## NaBiHf$_{2}$O$_{6}$ [C2/m, #12], chlorine at the oxygen position (2-fold site), 1 in every 18 substituted
MS0 results
calculated widest DOS gap near the Fermi level E$_{F}$: 1.873 eV
calculated E$_{gap}$ (HOMO-LUMO): 0.965 eV

## (10$\bar{1}$0)-oriented MgIn$_{2}$ surface [P$\bar{6}$2m, #189], thickness t = 4.8 Å
r²SCAN results
surface energy σ: 0.53 J/m^2

## FePt$_{2}$Ni [P4/mmm, #123], vanadium at the nickel position, 1 in every 8 substituted
r²SCAN results
remark: doubtful
mean density of states in a window of roughly ±0.4 eV centred on E$_{F}$: 0.630 states/eV per atom
spin polarization near the Fermi level: -55.07 %
net spin magnetisation per cell: 37.53 μ_B
largest local magnetic moment (spin contribution): 3.491 μ_B

## Sc3PtC [Imma], neutral Sc vacancy (13-fold site), 30-atom cell
r²SCAN results
remark: doubtful: a label or description may not fit the structure that was computed
avg. 1NN radial relaxation around the defect (+ outward, − inward): 0.057 angstrom
maximum host-atom displacement: 0.622 angstrom